First-principles data

Crystal & Space group & System & Functional & Remark & Specific surface energy [J m⁻²] \\
\hline
(110) Hg₈Zn₃NiTe₁₂ surface & No. 1 & - & r2SCAN+rVV10 & may be polar & 0.4 \\
(331) FeNi₇ surface & No. 225 & - & r2SCAN & - & 2.5 \\
(101̄2) YRu₂O₆ surface & No. 162 & - & r2SCAN & - & 1.3 \\
(211) Co₅SiB₂ surface & No. 140 & - & r2SCAN & - & 2.5 \\
Mg2Si5N8 & Cc & (310) surface & r2SCAN & - & 2.3 \\
Ni4Si & I4/m & (310) surface, no spin & r2SCAN & - & 2.3 \\
(112̄6) ErTi₂Fe₉ surface & No. 166 & - & r2SCAN & - & 2.3 \\
(311̄) Sr₂Ir₃O₈ surface & No. 12 & - & r2SCAN & - & 1.1 \\
CdSnF6 & R-3 & (01-12) surface & r2SCAN+rVV10 & - & 0.5 \\
(100) Sc₃CoGe₂ surface & No. 62 & - & r2SCAN & - & 1.5 \\
(331) HgBe₂₆Se₂₇ surface & No. 216 & - & r2SCAN & may be polar & 0.7 \\
(213̄4) K₂BrCl surface & No. 166 & - & r2SCAN & - & 0.2 \\
(101) monoclinic silver antimony sulfide surface & No. 15 & - & r2SCAN & - & 0.2 \\
(101) Nb₄CoSi surface & No. 124 & non-spin-polarized & PBEsol & - & 2.7 \\
HoAg16In15Se16S16 & C2 & (021) surface & r2SCAN & - & 0.4 \\
(331) η-Nb₃Cr₃C surface & - & non-spin-polarized & r2SCAN & - & 3.1 \\
(103) ZrCu₆Si₂ surface & No. 123 & - & RPBE & - & 1.2 \\
(101) HeCa₃Al₂O₆ surface & No. 139 & - & r2SCAN & - & 0.9 \\
(013) VSCl surface & No. 59 & - & r2SCAN+rVV10 & - & 0.2 \\
Ti2Ni3Be & P63/mmc & (10-12) surface & r2SCAN & - & 2.3 \\
(021) TaV₅C₃ surface & No. 12 & - & r2SCAN & - & 3.1 \\
(120) Zr₅Te₄ surface & No. 87 & - & r2SCAN & - & 0.6 \\
(110) Sr₄Hf₃GeO₁₂ surface & No. 2 & - & r2SCAN & - & 1.3 \\
(023) Y₆GaS₄ surface & No. 63 & - & PBEsol & - & 1.1 \\